Task: estimate the DFT (LDA) result for La2Zn2AlGa in Cm.
Answer: electronic density of states near the Fermi level (within about 0.4 eV) 0.630 states/eV per atom and ΔE$_{mix}$ vs. Imm2 LaZnAl and Imm2 LaZnGa 0.700 meV atom⁻¹

Q: What does HSEsol give for Hf$_2$Zr$_3$MoN$_6$ (hafnium zirconium molybdenum nitride) in #189?
A: The electronic density of states near the Fermi level (within about 0.4 eV) is 0.281 states/eV per atom.

Q: What does DFT-PBEsol give for ordered TiMoS$_{0.5}$Se$_{3.5}$ in #156?
A: The electronic density of states near the Fermi level (within about 0.4 eV) is 0.289 states/eV per atom.

Task: estimate the MS-B86bl result for ZrNi$_2$Si$_2$ (zirconium nickel silicide) in #69.
Answer: electronic density of states near the Fermi level (within about 0.4 eV) 0.589 states/eV per atom

Task: estimate the rSCAN result for Zr$_6$CN$_5$ in #162.
Answer: electronic density of states near the Fermi level (within about 0.4 eV) 0.256 states/eV per atom

Task: estimate the rVV10 result for Pb$_5$SnS$_5$Te in #156 ((11$\bar{2}$0) in-plane biaxial strain of -3%).
Answer: electronic density of states near the Fermi level (within about 0.4 eV) 0.083 states/eV per atom

Task: estimate the DFT-PBEsol result for VW intermetallic in #221 (superlattice with 1/1 periodicity).
Answer: electronic density of states near the Fermi level (within about 0.4 eV) 0.868 states/eV per atom, direction-averaged Drude plasma frequency 7.885 eV and (ρλ)_avg over directions 5.927 10⁻¹⁶ Ω m²

Task: estimate the DFT (LDA) result for Ca$_3$Hf$_2$ZrBi$_6$ intermetallic in #12.
Answer: electronic density of states near the Fermi level (within about 0.4 eV) 0.334 states/eV per atom

Q: What does optB88-vdW give for PtNiRh<sub>4</sub>La<sub>2</sub>B<sub>2</sub> in I4/mmm?
A: The electronic density of states near the Fermi level (within about 0.4 eV) is 0.248 states/eV per atom and the ΔE$_{mix}$ vs. P4/mmm LaRh$_2$PtB and P4/mmm LaRh$_2$NiB is -1.399 meV atom⁻¹.

Q: What does optB88-vdW give for InAu$_2$Bi intermetallic in #1?
A: The electronic density of states near the Fermi level (within about 0.4 eV) is 0.385 states/eV per atom.

Task: estimate the revTPSS result for BaRh$_2$GeAs in #42.
Answer: electronic density of states near the Fermi level (within about 0.4 eV) 0.498 states/eV per atom

Q: What does DFT-r2SCAN give for MnWB$_4$ (manganese tungsten boride) in #71?
A: The electronic density of states near the Fermi level (within about 0.4 eV) is 0.387 states/eV per atom, the electron spin polarization in an energy window around E$_F$ is 26.13 %, the highest zone-center phonon frequency of the computed cell is 860.0 1/cm and the maximum spin magnetic moment on a single atom is 3.475 μB.

Task: estimate the DFT-PBEsol result for CdTi$_2$C (cadmium titanium carbide) in #8.
Answer: electronic density of states near the Fermi level (within about 0.4 eV) 0.680 states/eV per atom and highest zone-center phonon frequency of the computed cell 674.9 1/cm

Q: What does HISS+SOC give for CuInSn intermetallic in #131?
A: The electronic density of states near the Fermi level (within about 0.4 eV) is 0.276 states/eV per atom.

Q: What does DFT-r2SCAN give for Nb$_4$Rh$_4$Sn$_3$Sb (niobium rhodium tin antimonide) in #215 (in the Nb$_4$Rh$_4$Bi$_3$Sb lattice) (remark: doubtful: two programs disagree under PBEsol)?
A: The electronic density of states near the Fermi level (within about 0.4 eV) is 0.966 states/eV per atom.

Q: What does DFT-r2SCAN give for Eu$_2$Mg$_4$AgAu intermetallic in #38?
A: The electronic density of states near the Fermi level (within about 0.4 eV) is 1.640 states/eV per atom, the electron spin polarization in an energy window around E$_F$ is 69.79 %, the Hill shear modulus is 22.37 GPa, the E$_{Hill}$ is 56.84 GPa, the highest zone-center phonon frequency of the computed cell is 233.5 1/cm and the maximum spin magnetic moment on a single atom is 6.930 μB.

Task: estimate the BEEF-vdW result for RePtMo$_2$S$_8$ (rhenium platinum molybdenum sulfide) in #187.
Answer: electronic density of states near the Fermi level (within about 0.4 eV) 0.466 states/eV per atom, electron spin polarization in an energy window around E$_F$ 8.91 % and maximum spin magnetic moment on a single atom 0.418 μB

Task: estimate the rev-vdW-DF2 result for rock-salt ZrN in Fm-3m.
Answer: electronic density of states near the Fermi level (within about 0.4 eV) 0.328 states/eV per atom

Q: What does r²SCAN+D3(BJ) give for HfTaS2Se2 in P2/m?
A: The electronic density of states near the Fermi level (within about 0.4 eV) is 0.375 states/eV per atom.

Q: What does DFT-HSE06 give for BaPdZnSi (barium palladium zinc silicide) in #160?
A: The electronic density of states near the Fermi level (within about 0.4 eV) is 0.396 states/eV per atom.

Q: What does DFT-HSE06 give for Ti$_2$VBi intermetallic in #123?
A: The electronic density of states near the Fermi level (within about 0.4 eV) is 0.651 states/eV per atom.

Task: estimate the DFT-PBEsol result for ordered Sr$_{2.5}$Ca$_{0.5}$Ag$_2$Hg in #12.
Answer: electronic density of states near the Fermi level (within about 0.4 eV) 0.721 states/eV per atom, Hill shear modulus 15.61 GPa, E$_{Hill}$ 40.65 GPa, isotropic Poisson ratio (VRH) 0.302, longitudinal sound speed in the polycrystalline material 2.923 km s⁻¹ and speed of sound (shear waves, polycrystal) 1.557 km s⁻¹

Q: What does HSE12s give for Ti$_5$NbAl$_2$C$_4$ (titanium niobium aluminum carbide) in #156?
A: The electronic density of states near the Fermi level (within about 0.4 eV) is 0.257 states/eV per atom.

Task: estimate the HSE12s result for delta-niobium nitride.
Answer: electronic density of states near the Fermi level (within about 0.4 eV) 0.353 states/eV per atom and highest zone-center phonon frequency of the computed cell 508.3 1/cm

Task: estimate the HSE12 result for ZrTi$_4$HfN$_6$ (zirconium titanium hafnium nitride) in #156.
Answer: electronic density of states near the Fermi level (within about 0.4 eV) 0.293 states/eV per atom

Task: estimate the DFT-PBEsol result for Ti2PtNiSi2 in Pmn21 (on the lattice of Ti2PtPdSi2) (remark: doubtful: the average over energy may be far from the value at the Fermi level itself, and can even change the other way).
Answer: electronic density of states near the Fermi level (within about 0.4 eV) 0.533 states/eV per atom

Q: What does HSEsol give for Ba3La3AlGa2Si3 in C2 (on the lattice of Ca3La3AlGa2Si3)?
A: The electronic density of states near the Fermi level (within about 0.4 eV) is 0.434 states/eV per atom.

Q: What does vdW-DF-cx give for GeSn$_2$ in #156 (uniaxial strain ∥ [0001]: +3%)?
A: The electronic density of states near the Fermi level (within about 0.4 eV) is 0.165 states/eV per atom.

Task: estimate the DFT-r2SCAN result for Y2AgPt5P2 in I4mm.
Answer: electronic density of states near the Fermi level (within about 0.4 eV) 0.445 states/eV per atom, highest zone-center phonon frequency of the computed cell 423.2 1/cm and ΔE$_{mix}$ vs. P4mm YPt$_3$P and P4mm YAg$_3$P 64.01 meV atom⁻¹

Task: estimate the DFT-PBEsol result for TiMoHfC3 in P3m1.
Answer: electronic density of states near the Fermi level (within about 0.4 eV) 0.377 states/eV per atom

Task: estimate the DFT-PBEsol result for HfZr$_2$Ni$_3$ intermetallic in #123.
Answer: electronic density of states near the Fermi level (within about 0.4 eV) 1.068 states/eV per atom and highest zone-center phonon frequency of the computed cell 201.2 1/cm

Task: estimate the DFT-HSE06 result for HfFe$_2$Pd$_9$ intermetallic in #164 (remark: not the ground state).
Answer: electronic density of states near the Fermi level (within about 0.4 eV) 0.318 states/eV per atom, electron spin polarization in an energy window around E$_F$ -10.61 %, maximum spin magnetic moment on a single atom 3.919 μB and ΔE$_{mix}$ vs. Pm$\bar{3}$m FePd$_3$ and Pm$\bar{3}$m HfPd$_3$ 0.748 meV atom⁻¹